First-principles data

[r²SCAN+rVV10] t-Hf0.5Zr0.5O2 (110) slab in vacuum (P42/nmc, 6 cation layers), 3.6 × 3.6 × 5.2 Å cell setting, Hf/Zr ordered in alternate layers, 1 O removed per 26 Å² of each surface and 2 F added per atom removed (remark: not checked against measurements; it may have no barrier to the lower form; only metastable; the k-mesh can miss a band edge): electron affinity χ referenced to the bulk CBM on the side with the higher vacuum level = 3.81 eV, E_vac − E_CBM(bulk) at the face with the lower vacuum level = 3.74 eV
[HSE06 on r²SCAN+rVV10 geometries] a free-standing (010) film of 6 cation layers cut from polar orthorhombic (Pca21) HfO2, polar axis c, with 1 × (3 O replaced by 2 N) on each face per 26 Å² cell (remark: not checked against measurements; the k-mesh can miss a band edge): electron affinity measured from the bulk E_C to the mean of the two surface vacuum levels = 2.11 eV
[one-shot HSE06 on r²SCAN+rVV10 orbitals and geometries] a free-standing (101) film of 12 cation layers cut from polar orthorhombic (Pca21) ZrO2, polar axis c, 1×2 cell, with 1 × (O²⁻ added on the positive face and O²⁻ taken off on the negative face) per 74 Å² cell (remark: not checked against measurements; the k-mesh can miss a band edge): χ (bulk CBM, P⁺ surface) = 2.05 eV, χ (bulk CBM, P⁻ surface) = 1.46 eV